Simulation summary

crystal, case, functional, remark, result
gas-phase formation of SiH3OCH3 and HN(CH3)2 from SiH3N(CH3)2 and CH3OH by protonolysis, -, CCSD(T)//ωB97X-D3(BJ), the same calculation in ωB97M-V missed its lab check on activation energies, H(TS) − H(separated reactants) at 298 K on the singlet (S = 0) surface 54.7 kJ/mol
the gas-phase reaction SiMe(OMe)3 + H2O → Si(OH)(OMe)3 + CH4, -, ωB97M-V//PBE0-D3(BJ), not checked against measurements; the barrier from the reactants' complex may be much higher, "single-step enthalpy of the transition state relative to separated reactants at 298 K 164.3 kJ/mol; Gibbs free energy of activation at 298 K and 1 bar (one step, relative to separated reactants) 218 kJ/mol; Gibbs free energy of activation at 500 K and 1 bar (one step, relative to separated reactants) 253 kJ/mol; Gibbs free energy of activation at 700 K and 1 bar (one step, relative to separated reactants) 288 kJ/mol"
gas-phase reaction Ni(CH2CHCH2)Cp → NiHCp + CH2CCH2, -, r2SCAN-D4//PBE0-D3(BJ), "the same calculation in ωB97M-V missed its lab check on main-group barriers; the saddle lies below the separated products; a bond opens before this saddle, over an unknown barrier; the products need a change of spin", Eyring activation enthalpy at 298 K (single step) 129.3 kJ/mol
gas-phase reaction WO2(NMe2)2 → WO2H(NMe2) + MeN=CH2, -, CCSD(T)//PBE0-D3(BJ), not checked against measurements, one-step enthalpy of the transition state relative to the reactants at 298 K 209.3 kJ/mol
gas-phase reaction BiH2(OtBu) → BiH2(OH) + Me2C=CH2, -, CCSD(T)//PBE0-D3(BJ), not checked against measurements, one-step enthalpy of the transition state relative to the reactants at 298 K 237.8 kJ/mol
the gas-phase reaction CH2C(OH)CHCO → CH2CCCO + H2O, -, ωB97M-V//PBE0-D3(BJ), this method missed its lab check on main-group barriers, Eyring activation enthalpy at 298 K (single step) 266.9 kJ/mol
the gas-phase addition WO2Cl2 + SiH4 → WH(O)(SiH3O)Cl2, -, CCSD(T)//ωB97X-D3(BJ), "not checked against measurements; its basis overbinds saddles with such heavy atoms, so the barrier is probably too low", H(TS) − H(separated reactants) at 298 K on the singlet (S = 0) surface 68.1 kJ/mol
gas-phase reaction MoO2Br2 + Si(CH3)(OSiH3)3 → MoO(OSi(OSiH3)3)(CH3)Br2, second reactant: a molecular model of a methyl; surface modeled: a low-k organosilicate, r2SCAN-D4//ωB97X-D3(BJ) (ωB97X-V for some structures), "not checked against measurements; another of the model's groups binds in the highest saddle, which may lie too low", H(TS) − H(separated reactants) at 298 K on the singlet (S = 0) surface 126.0 kJ/mol